compound; space group; functional; result
tetragonal Ba3Sc2O5I2; #139; AMSET (on r2SCAN's bands); "mobility of electrons in the photodiode 17.7 cm²/(V s); mobility of holes in the photodiode 10.4 cm²/(V s)"
tetragonal Ir5Ge7; #107; DFT (r2SCAN); "density 12.34 g/cm³; energy above competing phases 67 meV/atom; cohesive energy 5.50 eV/atom; states at Fermi level 0.44 per eV per atom"